Simulation summary

α-Al2O3 (R-3c, no. 167), O–H complex (O_{i}–H_{i}), most stable geometry for each charge state | DFT (r2SCAN) (remark: not checked against measurements) | relaxation volume (charge +1, Fermi level at the valence band top) 11.2 Å³ | relaxation volume (charge +1, Fermi level at the conduction band bottom) 19.2 Å³ | slope of the formation energy with tensile biaxial strain in the (001) plane (charge +1, Fermi level at the valence band top) -227 meV/% | slope of the formation energy with tensile strain under uniaxial stress along [100] (charge +1, Fermi level at the valence band top, minimum over orientations) -135 meV/% | slope of the formation energy with tensile strain under uniaxial stress along [100] (charge +1, Fermi level at the valence band top, maximum over orientations) -11 meV/%
ZnEt2 adsorbed on fluorinated β-Ga2O3(010), with 2.9 terminal F and 8.7 bridging F per nm², coverage 0.73 per nm², reacted: split into ZnC2H5 (on F) and C2H5 (on Ga), 1 Zn-C bond opened | HSE06-D3//r²SCAN+rVV10 (remark: not checked against measurements; the surface is metastable, as it has a lower form; other products may be lower) | reactive adsorption energy from the gas (negative if exothermic) -2.63 eV
CoCp(CO)2 adsorbed on Si(100)-(2×1), with one H on each dimer atom, intact molecule, surface coverage 0.85 nm^-2 | rev-vdW-DF2//r²SCAN+rVV10 (remark: not checked against measurements) | adsorption energy (negative if bound) -0.39 eV
a-SiC:H (42 at.% H, Si40C44H60), one Ne atom, saddle-point configuration at one amorphous cell's bottleneck, nearest atom 1.71 Å from the bottleneck center in the gas-free matrix, minimum penetrant–matrix distance Ne–H 1.93 Å | r²SCAN+rVV10 (remark: the glass is a bond-switching model) | Bader charge of Ne -0.04 e | largest displacement of an atom of the glass 0.25 Å | strain energy of the glass 0.13 eV